Calculated properties

H-terminated Si(100)-(2×1) (one H per dimer atom) after addition of 3.4 HCl per nm², recoil ejection of Cl from the surface, kick along the outward normal to the Cl atom, which has 1 Cl-Si bond to the surface and is outermost, 1.18 nm² cell at 0 K / DFT (r2SCAN) (remark: Bader's method divides the host's own bonds unreliably) / avg. Bader charge (bonded Si neighbors, pre-kick) 1.88 e